InGaZnO₄ with an amorphous structure, O atom (neighbours Ga at 1.79 Å (which has 4 O), Zn at 1.98 Å (3 O), In at 2.11 Å (6 O); 3.61 Å from the defect) at an O vacancy holding one H (charge -1; as H on metal; the missing O was bonded to 1 In, 1 Ga and 2 Zn; nearest metals Ga at 2.0 Å, In at 2.1 Å, Zn at 2.3 Å, Zn at 2.4 Å and In at 3.6 Å) | HSE06 on r2SCAN geometries (remark: such values missed their lab check; a learned potential made the glass; it may ionize in a larger cell; metals trap two of the electrons, and in HSE06 such forms are almost never as stable as charge +1) | ¹⁷O quadrupole coupling C_Q (eQV_zz/h) 4.74 MHz | asymmetry ηQ of the quadrupole coupling tensor 0.82